formula  case  theory  remark  O 1s binding energy shift in the initial-state approximation, relative to the O mean in the pristine film [eV]  initial-state O 1s core-level shift (CLS) from the same atom's binding energy in the pristine structure [eV]
melt-quenched amorphous InGaZnO₄ (quench rate 270 K/ps)  O atom (bonded to 2 In and 1 Ga; 3.78 Å from the defect) at an O vacancy holding one H (charge +1; as H on metal; the missing O was bonded to 2 In and 1 Ga; nearest metals Ga at 1.9 Å, In at 2.1 Å, In at 2.5 Å, Ga at 3.5 Å and In at 3.5 Å)  r²SCAN  not checked against measurements; a learned potential made the glass; without the cell's charged background, about 0.2 eV higher per unit of positive charge; with the core hole its sign may differ  0.00  0.07
amorphous multicomponent oxide with In, Ga and Zn cations in a mole ratio of 2:1:1  O atom (bonded to 2 In, 1 Ga and 1 Zn; 2.97 Å from the defect) at an O vacancy holding two H (charge +2; as one H on metal and a hydroxyl; the missing O was bonded to 3 In and 1 Zn; nearest metals Zn at 1.8 Å, In at 2.1 Å, In at 2.4 Å, In at 2.4 Å and Ga at 3.8 Å)  r²SCAN  not checked against measurements; a learned potential made the glass; without the cell's charged background, about 0.2 eV higher per unit of positive charge; with the core hole its sign may differ  0.60  0.22
amorphous multicomponent oxide with In, Ga and Zn cations in a mole ratio of 2:1:3  O atom (bonded to 2 In and 1 Ga; 2.96 Å from the defect) at an O vacancy holding one H (charge +1; as H on metal; the missing O was bonded to 2 In, 1 Ga and 1 Zn; nearest metals In at 2.1 Å, In at 2.3 Å, Ga at 2.3 Å, Zn at 3.0 Å and Zn at 3.4 Å)  r²SCAN  not checked against measurements; a learned potential made the glass; without the cell's charged background, about 0.2 eV higher per unit of positive charge; with the core hole its sign may differ  -0.30  0.08
amorphous multicomponent oxide with In, Ga and Zn cations in a mole ratio of 1:3:2  O atom (bonded to 3 Ga; to 2 Ga and 1 Zn without the defect; 2.39 Å from the defect) at an O vacancy holding two H (charge 0; as two H on metals; the missing O was bonded to 1 Ga and 3 Zn; nearest metals Ga at 1.8 Å, Zn at 2.0 Å, Zn at 2.2 Å, Zn at 2.2 Å and Ga at 3.0 Å)  r²SCAN  not checked against measurements; a learned potential made the glass; with the core hole its sign may differ  -0.43  -0.01